Calculated properties

With HSE, we obtain for monoclinic ordered RbBeBr₀.₅Cl₂.₅ (Cm, no. 8) (remark: doubtful: it includes the strain energy of another functional's geometry) a ΔH_mix relative to RbBeCl₃ (Cmc21) and RbBeBr₃ (Cmc21) of 4.053 meV atom⁻¹.